First-principles data

DFT (PBE) predicts that dolomite-type barium titanium borate has a volumetric mass density of 4.05 g cm⁻³, an energy relative to competing phases of -4 meV per atom and an E_coh of 6.65 eV/atom. r2SCAN meta-GGA predicts that LuOCl [P4/nmm] has a volumetric mass density of 7.74 g cm⁻³ and an E_coh of 6.10 eV/atom. r2SCAN meta-GGA predicts that RhIn3 [P42/mnm, tetragonal] has a volumetric mass density of 8.37 g cm⁻³, an energy relative to competing phases of -47 meV per atom, an E_coh of 3.55 eV/atom and a density of states at the Fermi level of 0.19 per eV per atom. r2SCAN meta-GGA predicts that Sm5CuBi3 [P63/mcm, hexagonal] has a volumetric mass density of 9.44 g cm⁻³, an energy relative to competing phases of 30 meV per atom and a density of states at the Fermi level of 0.89 per eV per atom. DFT-LDA gives Lu3FeIr5 [Imma] a volumetric mass density of 17.54 g cm⁻³ and a density of states at the Fermi level of 0.75 per eV per atom. r2SCAN meta-GGA gives strontium metaphosphate (SrP2O6) [Pc, monoclinic] a volumetric mass density of 3.32 g cm⁻³, an energy relative to competing phases of 51 meV per atom and an E_coh of 5.53 eV/atom. When SrP2O6 (amorphous) is measured, the density is 3.15 g/cm³ (melt-quenched glass). DFT (PBEsol) gives fcc palladium hydride a volumetric mass density of 10.57 g cm⁻³ and a density of states at the Fermi level of 0.23 per eV per atom. r2SCAN meta-GGA gives Zr3Ta2BeSi3 [P63/mcm, hexagonal] (spin-unpolarized) a volumetric mass density of 8.15 g cm⁻³, an E_coh of 6.34 eV/atom and a density of states at the Fermi level of 0.40 per eV per atom. DFT (PBE) gives K4LiIO6 [C2/m, monoclinic] a volumetric mass density of 3.28 g cm⁻³ and an E_coh of 3.35 eV/atom. DFT (PBE) gives ZrVSi [I4/mmm] a volumetric mass density of 5.74 g cm⁻³, an energy relative to competing phases of 15 meV per atom, an E_coh of 6.13 eV/atom and a density of states at the Fermi level of 0.55 per eV per atom. DFT (PBE) gives KGaRuO4 [C2] a volumetric mass density of 3.76 g cm⁻³ and an E_coh of 4.45 eV/atom. r2SCAN meta-GGA gives Gd2LuFeO6 [Cmc21, orthorhombic] a volumetric mass density of 7.94 g cm⁻³, an energy relative to competing phases of 19 meV per atom and an E_coh of 6.66 eV/atom.